DFT results

compound  symmetry  case  theory  remark  result
Si + Os system (two neutral atoms in free space)  -  lowest electronic state found, classical scattering by the repulsive part of the potential, by centre-of-mass energy  scalar-relativistic LDA  not checked against measurements  elastic momentum-transfer cross section Qm at 100 eV 3.81 Å²; elastic momentum-transfer cross section Qm at 300 eV 2.40 Å²; elastic momentum-transfer cross section Qm at 1000 eV 1.27 Å²; elastic momentum-transfer cross section Qm at 3000 eV 0.647 Å²
Cr adatom on free-standing DV-graphene with 4 rim C atoms exchanged for O  -  -  HSE06+rVV10 on r2SCAN+rVV10 geometries  the same calculation in r2SCAN+rVV10 missed its lab check  maximum binding energy over all sites, relative to the free atom (positive = bound) 1.15 eV; energy of the lowest-energy site referenced to the adatom on the pristine sheet -0.89 eV
tetragonal TaP (tantalum monophosphide)  I41md, #109  free-standing 1.71 nm thick (001) film, 12 atomic layers, unlike faces with the top one Ta-terminated  DFT-r2SCAN  magnetic here, unlike the bulk, perhaps spuriously; functionals differ widely on its moments  largest atomic moment, m_max 0.67 μ_B; minimum local magnetic moment (negative if antiparallel to the largest) -0.03 μ_B; summed site magnetic moments Σm_i per 12-atom cell 0.70 μ_B
protolytic elimination of HBr from TiBr4 + N2H4 to form Ti(NH2NH)Br3 in the gas phase  -  -  transition-state theory with Eckart tunneling on r2SCAN-D4//ωB97X-D3(BJ)  the same calculation in ωB97M-V missed its lab check on rates; one step's saddle wasn't found in DFT  log10 of the high-pressure-limit rate constant (cm³ molecule⁻¹ s⁻¹) at 100 °C -10.9; log10 of the high-pressure-limit rate constant (cm³ molecule⁻¹ s⁻¹) at 200 °C -11.5; log10 of the high-pressure-limit rate constant (cm³ molecule⁻¹ s⁻¹) at 300 °C -11.8; log10 of the high-pressure-limit rate constant (cm³ molecule⁻¹ s⁻¹) at 400 °C -12.1
monoclinic hafnium dioxide  -  Fe at an interstitial site (Fe(i)), charge +1, spin 3/2, about Ci symmetry, nucleus: O with 4 Hf at 2.16 to 2.26 Å, 3.11 Å from the atom with the most spin, mean of 2 alike  DFT-HSE06  the sign means little, as η is near 1  CQ(¹⁷O) 0.56 MHz; EFG asymmetry parameter η 0.92
beta-trisilicon tetranitride  P63/m, #176  S substitutional on N (S(N)), charge -2, spin 1/2, on the N site with 3 Si at a mean 1.74 Å, about C1 symmetry, nucleus: Si with 4 N at 1.71 to 1.75 Å, 3.04 Å from the atom with the most spin  r2SCAN on HSE06 geometries  this charge is never the stable one; the isotropic part lacks core polarization  ²⁹Si Fermi contact term -65.8 MHz; A_dip(²⁹Si) (A∥ = A_iso + 2A_dip) -3.35 MHz
bare (0001) surface of α-Al2O3  -  surface Al atom (bonded to 5 O; 1.5 Å below the adsorbate-free surface's top heavy atom) beside intact adsorbed hexafluoroacetylacetone (enol), coverage 0.73 per nm²  PBEsol ΔSCF on r2SCAN+rVV10 geometries  its lab check passed, but had no case like this; at best metastable, as a reacted form is lower; a bond of the surface opens  Al 2p3/2 binding energy shift relative to the substrate peak 0.30 eV
an isolated pair of neutral Be and Ir atoms  -  lowest electronic state found, relative to the separate atoms  scalar-relativistic MP2  not checked against measurements; lacks spin-orbit coupling, which matters here  pair potential V(r) at r = 0.7 Å 158.5 eV; pair potential V(r) at r = 0.8 Å 93.76 eV; pair potential V(r) at r = 0.9 Å 55.80 eV; pair potential V(r) at r = 1 Å 33.27 eV; pair potential V(r) at r = 1.1 Å 19.83 eV; pair potential V(r) at r = 1.2 Å 11.79 eV
(2×2)-O/Ru(0001) (0.25 ML, hcp hollow)  -  surface Ru atom (bonded to H and 9 Ru; 1.2 Å below the adsorbate-free surface's top heavy atom) beside reacted Sn(NMe2)4 (split into C6H18N3Sn (on Ru) and C2H6N (on Ru)), coverage 0.99 per nm²  RPBE ΔSCF on r2SCAN+rVV10 geometries  its lab check passed, but had no case like this; other products may be lower  Fermi-referenced Ru 3d5/2 XPS binding energy calibrated to a single measured peak 279.61 eV; Ru 3d5/2 binding energy shift relative to the substrate peak -0.39 eV
otherwise H-passivated Si(110) surface  -  reaction C2H2(g) → C2H2* (addition to dangling bonds; one C atom bonds to each site) at two top atoms that surface each other across a trough (bare Si and bare Si), 1.25 nm² cell  transition-state theory on r2SCAN+rVV10  this method missed its lab check on barriers  log10 r (r in s⁻¹ per free site), from the gas phase at 1 Torr and 400 °C 4.6; log10 r (r in s⁻¹ per free site), from the gas phase at 1 Torr and 600 °C 4.6; log10 r (r in s⁻¹ per free site), from the gas phase at 1 Torr and 800 °C 4.6; log10 r (r in s⁻¹ per free site), from the gas phase at 1 Torr and 1000 °C 4.6
Zr-substituted β-Ga2O3 (C2/m, Zr on Ga sites, Zr/(Zr+Ga) = 4.17 at.%, 1.6×10²¹ cm⁻³)  -  periodic array of neutral dopants, site beside 6 O, at the undoped r2SCAN lattice, site symmetry m, no spin-orbit coupling  TASK on r2SCAN geometries  the same calculation in HSE06 missed its lab check  computed Δ(EC − EV) on doping for the host-like band edges 0.094 eV
reaction CuI* + SiH3* → Cu* + SiH3I* on Cu(111)  -  -  rev-vdW-DF2  this method puts whole depositions too far uphill  energy change of the surface reaction, each species adsorbed on its own 0.99 eV
the reaction SiH2OH* → SiH2* + OH* on Mo(111)  -  -  RPBE//rev-vdW-DF2  not checked against measurements  energy change of the surface reaction, each species adsorbed on its own -0.12 eV
second transition state of H3PO4-aided water attack on the silicon nitride model cluster Si(NHSiH3)2(OH)-NHSiH3 in aqueous solution (Si–N cleavage pathway)  -  3 further explicit waters, etchant at 1 mol/L, associative path; at this point: H transfer  ωB97M-V/SMD//B3LYP-D4  -  Si–N(leaving group) Wiberg bond index 0.40; q_IAO(central Si) 1.75 e; IAO atomic charge on the departing N atom -0.93 e
a free-standing (101) film of 6 cation layers cut from tetragonal (P42/nmc) HfO2  -  indexed on a 3.6 × 3.6 × 5.2 Å cell, bare, doped with 2 Lu for Hf and 1 O vacancy per 45 Å² cell, dopants in the second cation layer  r2SCAN+rVV10  not checked against measurements; the doped film is only metastable; the k-mesh can miss a band edge; 4f levels left out  ionization potential (IP) at the face nearest the dopants 6.14 eV; ionization energy at the surface far from the dopants 7.16 eV; χ (dopant-side surface) 1.82 eV; E_vac − E_CBM at the far surface 2.84 eV; computed band-gap energy (counting any surface states) 4.32 eV
the reaction SiHI3* → SiI3* + H* on Si-terminated C49-TiSi2(021) (axes a < c < b)  -  -  RPBE//rev-vdW-DF2  not checked against measurements; the surface itself rearranges; an adsorbate has partly split  energy change of the surface reaction, each species adsorbed on its own -0.64 eV
SiO2 (amorphous, surface OH: 4.1 nm⁻²)  -  band of the bend of OH bonded to Si (mixed with the Si-O stretch of OH bonded to Si; motion of the slab's own bonds; the 3rd highest in wavenumber of 3 such; one mode per cell) at the reacting site before the step O-H* + Si(nPr)(OMe)3 → O-Si(nPr)(OMe)2* + MeOH, 1.5 nm² cell  r2SCAN+rVV10  such values missed their lab check in r2SCAN+rVV10; one small patch, and a learned potential made the glass; less sure, as it couples to atoms that were held  ν̃_harm 830 cm-1
amorphous In-Ga-Zn-O (In:Ga:Zn = 2:1:2)  -  O atom (bonded to 2 In, 1 Ga and 1 Zn; 3.84 Å from the defect) at an O vacancy (charge 0; the missing O was bonded to 1 In and 2 Ga; nearest metals Ga at 1.2 Å, In at 1.9 Å, Ga at 2.1 Å, Ga at 3.3 Å and Zn at 3.4 Å)  LAK on r2SCAN geometries  such values missed their lab check; a learned potential made the glass; it may ionize in a larger cell  C_Q(¹⁷O) 3.02 MHz
CaCu5-type Pt5Sr  -  r2SCAN structure  PBEsol + Boltzmann transport with a constant relaxation time  the same calculation in r2SCAN missed its lab check on Hall coefficients for a constant mean free path; the mean Hall coefficient's sign depends on the scattering that is assumed  ordinary Hall effect (OHE) coefficient in a weak a-axis magnetic field at 295 K (negative for electrons) 0.462 ×10⁻¹⁰ m³/C; low-field ordinary Hall coeff. (295 K, B ∥ c, n-type negative) 2.32 ×10⁻¹⁰ m³/C; low-field ordinary Hall constant at 295 K, averaged over field directions (positive if hole-like) 1.08 ×10⁻¹⁰ m³/C
the gas-phase dissociative electron attachment e⁻ + nPrNH2 → CH3CH2CHNH2 + H⁻  -  parent molecule: propylamine  B2GP-PLYP-D3(BJ)//ωB97X-D3(BJ)  not checked against measurements  thermodynamic threshold (T = 0 K) 3.27 eV
Cu adatom on a freestanding h-BN monolayer  -  -  r2SCAN+rVV10 + SOC  such values missed their lab check  transition level ε(+/0) measured from the VBM 0.71 eV; (+1/0) charge transition level relative to the vacuum level -5.33 eV; transition level ε(0/-) measured from the VBM 4.08 eV; (0/-1) charge transition level relative to the vacuum level -1.96 eV
Rh_Ni in NiAl(110) (Al/Ni-terminated, site depth 0.2 Å)  -  -  RPBE on rescaled rev-vdW-DF2 geometries  the same calculation in rev-vdW-DF2 missed its lab check on pure metals  substitution energy of Rh for Ni relative to solid Rh and ferromagnetic bulk Ni -0.78 eV; seg. energy (ref. like site at depth 4.2 Å, negative favors this site) -0.11 eV
dissociative ionization of gaseous CFCl2Br into CFClBr + Cl⁺ + 2 e⁻ by electron impact  -  -  CCSD(T)//ωB97X-D3(BJ)  -  thermodynamic threshold (T = 0 K) 16.08 eV
wurtzite AlN doped with 33.3% Gd on the cation sites  -  (0001) film at -3% biaxial strain, one quasi-random Al32Gd16N48 cell, single domain  r2SCAN+rVV10  not checked against measurements  second-order elastic constant C11 248 GPa; second-order elastic constant C12 133 GPa; second-order elastic constant C13 128 GPa; second-order elastic constant C33 288 GPa; second-order elastic constant C44 44 GPa